transition-state theory on HSE06-D3(BJ)//r²SCAN+rVV10 run on otherwise H-covered Si(001) with a (2×1) reconstruction, reaction SiH2CH3* + H* → SiH2* + CH4(g) (elimination from an adsorbed fragment; the group's CH3 leaves with the other site's H) at the two atoms of one dimer (Si-SiH2CH3 and Si-H), 2.36 nm² supercell (remark: not checked against measurements; may be too high, as the path was followed without spin) finished: log10 of k in 1/s for the activated step at a temperature of 400 °C = -7.9, log10 of k in 1/s for the activated step at a temperature of 600 °C = -3.1, log10 of k in 1/s for the activated step at a temperature of 800 °C = -0.1, log10 of k in 1/s for the activated step at a temperature of 1000 °C = 1.9